Calculated properties

| Crystal | Space group | System | Method | Remark | Result |
|---|---|---|---|---|---|
| SnGe2Sb2Te6 | Cm | Bi substituting for Ge (site 1 of 2), 1 in 6 | LDA | doubtful | N(E) within ~0.4 eV of EF 0.257 states/eV per atom |
| Au7Cu | C2/m | neutral O interstitial, 24-atom cell | LDA | - | N(E) within ~0.4 eV of EF 0.295 states/eV per atom |
| Ge₅Si₂C | P3m1 | neutral missing carbon atom, supercell size: 32 atoms | GFN1-xTB (tight binding) | - | N(E) within ~0.4 eV of EF 0.266 states/eV per atom |
| NbW2MoS8 | P-6m2 | - | GFN1-xTB (tight binding) | doubtful: it relaxed to a cell whose proportions differ from the given one's by over 8% | N(E) within ~0.4 eV of EF 0.242 states/eV per atom |
| HfTiGe2 | Pmma | Zr substituting for Hf, 25% Zr | PBEsol | - | N(E) within ~0.4 eV of EF 0.534 states/eV per atom |
| Ta2Mo2CN3 | P3m1 | Bi substituting for Mo (site 1 of 2), 25% Bi | PBEsol | - | N(E) within ~0.4 eV of EF 0.370 states/eV per atom |
| Pt₂HgTe₃ | P3̄m1 | - | WC | - | N(E) within ~0.4 eV of EF 0.257 states/eV per atom |
| HfTiSn2S8 | P1 | - | optB88-vdW | - | N(E) within ~0.4 eV of EF 0.155 states/eV per atom |
| Zr₄Ti₄N₅ | P4̄m2 | lead on the titanium site (site 1 of 2), substitution level 1/8 | LDA | - | N(E) within ~0.4 eV of EF 0.564 states/eV per atom |
| In₂GaSb₃ | P3m1 | neutral missing antimony atom (next to 4 In), supercell size: 24 atoms | LDA | doubtful | N(E) within ~0.4 eV of EF 0.189 states/eV per atom |
| Ta₅NbC₆ | Pmmm | molybdenum on the tantalum site (site 3 of 3), 20% Mo doping | RPBE | - | N(E) within ~0.4 eV of EF 0.381 states/eV per atom |
| Ti2TaN3 | P-3m1 | neutral N vacancy (site 3 of 3), 48-atom cell | PBEsol | - | N(E) within ~0.4 eV of EF 0.416 states/eV per atom |
| Ru2PSb | Pmn21 | - | PBE | - | N(E) within ~0.4 eV of EF 0.584 states/eV per atom |
| CuZnO₂ | P3m1 | gallium on the zinc site, 25% Ga doping | AM05 | - | N(E) within ~0.4 eV of EF 0.550 states/eV per atom |
| TaNb₃ | Fm3̄m | zirconium on the tantalum site, substitution level 1/8 | PBE | - | N(E) within ~0.4 eV of EF 1.409 states/eV per atom |
| Li2CoNiO4 | Imma | - | PBEsol | - | N(E) within ~0.4 eV of EF 0.302 states/eV per atom; spin polarization around the Fermi energy 66.81 %; largest on-site spin moment 0.795 μ_B |
| PtAgCuIn | Pmmm | zinc on the platinum site, 25% Zn doping | r²SCAN | doubtful: the k-mesh, or the interpolation on it, may be too coarse | N(E) within ~0.4 eV of EF 0.311 states/eV per atom |
| KCu4Se3 | P4/mmm | - | r²SCAN | - | N(E) within ~0.4 eV of EF 0.474 states/eV per atom |
| epsilon-Ti2N | P42/mnm | neutral N interstitial, 24-atom cell | PBEsol | - | N(E) within ~0.4 eV of EF 0.478 states/eV per atom |
| PdNb₂O₃S₃ | Cm | neutral missing oxygen atom (site 2 of 3), supercell size: 27 atoms | LDA | - | N(E) within ~0.4 eV of EF 0.159 states/eV per atom |
| MoTe₂ | - | neutral missing molybdenum atom in a sheet, supercell size: 36 atoms | LDA | - | N(E) within ~0.4 eV of EF 0.395 states/eV per atom |
| L12 Cu₃Au | - | - | vdW-DF-cx | - | N(E) within ~0.4 eV of EF 0.294 states/eV per atom |
| Ti2TaNbB8 | Pmmm | neutral B vacancy (site 2 of 2), 24-atom cell | PBEsol | - | N(E) within ~0.4 eV of EF 0.174 states/eV per atom |
| HgMnO3 | Pm-3m | - | WC | doubtful | N(E) within ~0.4 eV of EF 0.363 states/eV per atom; spin polarization around the Fermi energy 59.97 % |
| SrCuNiAs₂ | I4̄m2 | germanium on the arsenic site, substitution level 1/10 | r²SCAN | - | N(E) within ~0.4 eV of EF 0.369 states/eV per atom |
| Ta8C5 | R-3m | neutral Ta vacancy (3-fold site), 26-atom cell | LAK | - | N(E) within ~0.4 eV of EF 0.390 states/eV per atom |
| TaRu | R-3m | Nb substituting for Ta, 1 in 16 | PBE | - | N(E) within ~0.4 eV of EF 1.098 states/eV per atom |
| LaB4C2 | Amm2 | S substituting for C, 1 in 8 | PBE | - | N(E) within ~0.4 eV of EF 0.137 states/eV per atom |
| HfAgGa₂ | P4/mmm | platinum on the silver site, 25% Pt doping | LAK | - | N(E) within ~0.4 eV of EF 0.367 states/eV per atom |
| Zr2Rh | I4/mcm | - | PBEsol | - | N(E) within ~0.4 eV of EF 1.243 states/eV per atom |
| TaWS₄ | - | nanosheet | SCAN | - | N(E) within ~0.4 eV of EF 0.377 states/eV per atom |
| TiSe | Pnma | neutral Ti vacancy, 32-atom cell | r²SCAN | - | N(E) within ~0.4 eV of EF 0.659 states/eV per atom |